Simulation summary

PET-OMat-S (machine-learned potential) predicts that rhombohedral GaAlN2 in R-3m (remark: without LO-TO splitting) has a highest phonon wavenumber at q = 0 (without LO–TO splitting) of 660 cm^-1.